Calculated properties

| Formula | Symmetry | Functional | Result |
|---|---|---|---|
| Sc5Ni2Cu | I4/mcm | r2SCAN | abs(CQ) for Cu 11.4 MHz; position of the highest-frequency peak in the copper NQR spectrum 5.71 MHz |
| Ga2MoO10Se2 | Pnma | r2SCAN | abs(CQ) for Mo 5.72 MHz; position of the highest-frequency peak in the molybdenum NQR spectrum 1.60 MHz |
| InGeAsS | P3m1 | r2SCAN+rVV10 | abs(CQ) for Ge 12.6 MHz; position of the highest-frequency peak in the germanium NQR spectrum 2.10 MHz; Vzz at the As nucleus -11.2 ×10²¹ V/m²; arsenic electric field gradient (EFG) asymmetry parameter 0.00; abs(CQ) for As 84.5 MHz; position of the highest-frequency peak in the arsenic NQR spectrum 42.3 MHz |
| Ba4BiAs2 | I-42d | r2SCAN+rVV10 | abs(CQ) for Bi 18.4 MHz; position of the highest-frequency peak in the bismuth NQR spectrum 3.06 MHz; Vzz at the As nucleus -4.24 ×10²¹ V/m²; arsenic electric field gradient (EFG) asymmetry parameter 0.18; abs(CQ) for As 31.9 MHz; position of the highest-frequency peak in the arsenic NQR spectrum 16.0 MHz |
| Ir2GdB2 | Fddd | r2SCAN | abs(CQ) for B 1.32 MHz; position of the highest-frequency peak in the boron NQR spectrum 0.754 MHz |
| CaSrF5 | P4/mmm | r2SCAN | abs(CQ) for Ca 0.476 MHz; position of the highest-frequency peak in the calcium NQR spectrum 0.102 MHz |
| ZnGa | Cmcm | r2SCAN | abs(CQ) for Ga 12.5 MHz; position of the highest-frequency peak in the gallium NQR spectrum 6.74 MHz |
| ZnCoMn | P3m1 | r2SCAN | abs(CQ) for Co 37.3 MHz; position of the highest-frequency peak in the cobalt NQR spectrum 7.99 MHz; Vzz at the Zn nucleus 3.54 ×10²¹ V/m²; zinc electric field gradient (EFG) asymmetry parameter 0.00; abs(CQ) for Zn 10.4 MHz; position of the highest-frequency peak in the zinc NQR spectrum 3.13 MHz |
| Zn2GaAl2 | C2/m | r2SCAN | abs(CQ) for Ga 25.3 MHz; position of the highest-frequency peak in the gallium NQR spectrum 14.4 MHz; Vzz at the Al nucleus -1.09 ×10²¹ V/m²; aluminum electric field gradient (EFG) asymmetry parameter 0.06; abs(CQ) for Al 3.88 MHz; position of the highest-frequency peak in the aluminum NQR spectrum 1.16 MHz |
| Ru2LaGeC | Cmcm | r2SCAN | abs(CQ) for Ru 67.3 MHz; position of the highest-frequency peak in the ruthenium NQR spectrum 18.9 MHz; Vzz at the Ge nucleus 2.49 ×10²¹ V/m²; germanium electric field gradient (EFG) asymmetry parameter 0.47; abs(CQ) for Ge 11.8 MHz; position of the highest-frequency peak in the germanium NQR spectrum 1.93 MHz |
| Ru4BaB4 | P4_2/n | r2SCAN | abs(CQ) for Ru 88.3 MHz; position of the highest-frequency peak in the ruthenium NQR spectrum 24.2 MHz; Vzz at the B nucleus 1.31 ×10²¹ V/m²; boron electric field gradient (EFG) asymmetry parameter 0.46; abs(CQ) for B 1.28 MHz; position of the highest-frequency peak in the boron NQR spectrum 0.664 MHz |
| RhScBi2O6 | P2_1/c | r2SCAN | abs(CQ) for Sc 5.14 MHz; position of the highest-frequency peak in the scandium NQR spectrum 0.998 MHz; Vzz at the Rh nucleus 1.37 ×10²¹ V/m²; rhodium electric field gradient (EFG) asymmetry parameter 0.44 |